Computed values

According to r2SCAN, PdAu2Ge4 (space group P2/m) has a resistivity × MFP, worst axis of 22.9 ×10⁻¹⁶ Ω m².
At the r2SCAN level, Sc5TiPd6 (space group Immm, no. 71) shows a resistivity × MFP, worst axis of 12.8 ×10⁻¹⁶ Ω m².
At the r2SCAN level, Pd5AuSi (space group P4/mmm, no. 123) shows a resistivity × MFP, worst axis of 17.0 ×10⁻¹⁶ Ω m².
According to r2SCAN, Sc6NiSb2 (space group P-62m, no. 189) has a resistivity × MFP, worst axis of 50.3 ×10⁻¹⁶ Ω m² and a spin polarization P of the electric current of 57 %.